{"formula": "chalcopyrite copper gallium diselenide", "case": "biaxially strained by +0.5% in the (100) plane", "xc": "HSE06", "lowest optical-branch frequency at the BZ center (negative for an imaginary mode) [cm⁻¹]": 64.26}